monoclinic Cd(C4H3O2N2)Cl·H2O in #14
functional: HSE
calculated E_g: 4.99 eV

monoclinic Rb2KGdI6 (021) in #5
functional: r2SCAN+rVV10
surface energy σ: 0.18 J m-2

rhombohedral Bi2CoFeO6 in #146
functional: r²SCAN
E_f: -1.35 eV per atom

orthorhombic Sc2PtSi in #38
functional: r2SCAN+rVV10
E_f: -1.09 eV per atom

tetragonal Tl2AsSe in #123
functional: r²SCAN
average volume per atom: 25.8 Å³/atom

monoclinic InAsTe3 in #11
functional: r2SCAN+rVV10
shear modulus: 17 GPa
modulus of elasticity: 43 GPa

Heusler Ni2MnGe (110) in #225
functional: r²SCAN
remark: on (110), N next to Mn and Ni, H to Ni
r2SCAN dissociative adsorption energy of NH3 (adjacent fragments): -1.13 eV

Ca4BiBr5 in Cmmm
functional: r2SCAN+rVV10
shear modulus: 13 GPa
modulus of elasticity: 35 GPa

monoclinic CaYO2(O2) in #8
functional: r²SCAN
B_0: 86 GPa

V2GaC in P63/mmc
functional: revTPSS
total magnetic moment per atom: 0.00 μ_B/atom

Gd2TiO5 in Pnma, interstitial Ar
functional: r²SCAN
Ar binding energy (one added atom): -2.35 eV
volume occupied by a single inserted Ar atom: 11.0 Å^3
change in total magnetization of the cell upon insertion of one Ar atom: 0.00 Bohr magnetons

orthorhombic Zr3Ni2Ge3 (130) in #63, spin-paired calculation
functional: r²SCAN
surface energy σ: 1.70 J m-2

hexagonal Hf3Zr2Ge3 in #193
functional: r²SCAN
E_f: -0.78 eV per atom

Ag8Cd15Al8IrO32 in I-4
functional: r²SCAN
remark: the magnetic order is undecided
total magnetic moment per atom: 0.03 μ_B/atom

DyBiSe3 in Pnma
functional: r2SCAN+rVV10
crystallographic density D_x: 7.74 g/cc
formation energy with respect to competing phases: 15 meV atom⁻¹

tetragonal Ti3Tc2Zn in #123
functional: r2SCAN+rVV10
E_f: -0.49 eV per atom

tetragonal FeCrTeO6 in #113
functional: r2SCAN+U
average volume per atom: 10.6 Å³/atom

monoclinic Ag2In2TeS3 in #5
functional: r²SCAN
average volume per atom: 26.7 Å³/atom

Zr2Fe3Si in P63/mmc
functional: r²SCAN
total magnetic moment per atom: 0.74 μ_B/atom

hexagonal La10Sn3Sb3 in #189
functional: r2SCAN+rVV10
B_0: 51 GPa

monoclinic Sr2FeTaO6 (11-3) in #14
functional: r2SCAN+U
surface energy σ: 1.32 J m-2

triclinic CuC2S2O6F6 in #2
functional: r2SCAN+U+rVV10
B_0: 21 GPa

TiTaSi in Fddd
functional: r²SCAN
crystallographic density D_x: 9.02 g/cc
formation energy with respect to competing phases: -2 meV atom⁻¹
atomization energy per atom: 6.42 eV per atom
DOS at E_F: 0.66 per eV per atom

orthorhombic Sc3Ni3Al in #63
functional: r²SCAN
total magnetic moment per atom: 0.00 μ_B/atom